Computed values

Task: estimate the r²SCAN result for the hcp Ru (11-21)[1-100] symmetrical tilt grain boundary containing Al (substitutional solute on the Ru site, 4.77 atoms nm⁻²) (remark: the solute changed the boundary's structure).
Answer: nearest-neighbor Al-Ru distance (shortest) 2.43 angstrom, Bader charge on the aluminum solute 2.10 e and change in grain boundary normal expansion with respect to the clean boundary -0.04 angstrom

Q: What does r²SCAN give for the CsCl-type RuAl Σ3 (111)[1-10] symmetric tilt boundary with Al replacing Ru (areal solute density 6.49 atoms/nm²)?
A: The nearest-neighbor Al-Ru distance (shortest) is 2.42 angstrom, the shortest Al–Al interatomic distance is 2.66 angstrom, the Bader charge on the aluminum solute is 1.65 e and the change in grain boundary normal expansion with respect to the clean boundary is 0.23 angstrom.